Task: estimate the r2SCAN result for GeWS₂Se₂ in C2/m, monoclinic (remark: doubtful: it includes the strain energy of another functional's geometry).
Answer: formation energy -0.35 eV/atom

Task: estimate the r2SCAN result for LaBi₂O₄Cl in P4/mmm, tetragonal.
Answer: formation energy -2.21 eV/atom

Q: What does SevenNet-l3i5+D3(BJ) (machine-learned potential) give for Mg₃ZnSn₂Si₂O₁₂ in P1, triclinic?
A: The formation energy is -2.29 eV/atom.

Task: estimate the PBEsol result for NaLaTi₂O₆ in P4/mmm, tetragonal.
Answer: formation energy -3.11 eV/atom

Q: What does SevenNet-l3i5 (machine-learned potential) give for CaRhBr₆ in R3̄, rhombohedral?
A: The formation energy is -0.98 eV/atom.

Task: estimate the OFR2 result for CrPt₇ in I4/mmm, tetragonal (remark: doubtful: it includes the strain energy of another functional's geometry).
Answer: formation energy -0.15 eV/atom

Task: estimate the revTPSS result for V₅Pd in P4/mmm, tetragonal (remark: doubtful: it includes the strain energy of another functional's geometry).
Answer: formation energy -0.08 eV/atom

Task: estimate the vdW-DF-cx result for MnIrO₄ in P2₁, monoclinic (remark: doubtful: it includes the strain energy of another functional's geometry).
Answer: formation energy -1.22 eV/atom

Q: What does HSE06 give for LiCu₂TaSeS₃ in Ima2, orthorhombic?
A: The formation energy is -0.91 eV/atom.

Task: estimate the r2SCAN result for InGa4PSb4 in I-4.
Answer: formation energy -0.25 eV/atom

Task: estimate the PBEsol result for RuIrCo₆ in Pmm2, orthorhombic.
Answer: formation energy 0.09 eV/atom

Task: estimate the BLYP result for CdTlSbS in R3m, rhombohedral.
Answer: formation energy -0.25 eV/atom

Q: What does PBEsol give for Cd₂GeSe₄ in Aem2, orthorhombic (remark: doubtful: it relaxed to a cell whose proportions differ from the given one's by over 8%)?
A: The formation energy is -0.37 eV/atom.

Q: What does MACE-MPA-0 (machine-learned potential) give for SiSn in P3m1?
A: The formation energy is 0.14 eV/atom.

Q: What does RPA@r2SCAN give for Nb₂Al in I4/mmm, tetragonal?
A: The formation energy is -0.19 eV/atom.

Task: estimate the HSE06 result for Cs₂ScCl₅ in P4/mmm, tetragonal.
Answer: formation energy -2.27 eV/atom

Q: What does RPA@r2SCAN give for PtCuGaIn in F4̄3m, cubic?
A: The formation energy is -0.26 eV/atom.

Q: What does r2SCAN give for Cr₃VAl₄ in P4/mmm, tetragonal?
A: The formation energy is -0.14 eV/atom.

Q: What does r2SCAN give for PdIn₃ in Pmmn, orthorhombic?
A: The formation energy is -0.25 eV/atom.

Task: estimate the HSE06 result for AuCu₅Sn₂ in Pmm2, orthorhombic (remark: doubtful: it includes the strain energy of another functional's geometry).
Answer: formation energy -0.06 eV/atom

Task: estimate the vdW-DF-C09 result for CaSnF₆ in Fm3̄m, cubic.
Answer: formation energy -3.10 eV/atom

Q: What does PET-OMat-S (machine-learned potential) give for VNi₈ in I4/mmm, tetragonal?
A: The formation energy is -0.12 eV/atom.

Q: What does rVV10 give for Ta₄MoTe₁₀ in R3m, rhombohedral?
A: The formation energy is -0.22 eV/atom.

Q: What does r2SCAN give for Rb₃SbBr₆ in Fm3̄m, cubic?
A: The formation energy is -1.54 eV/atom.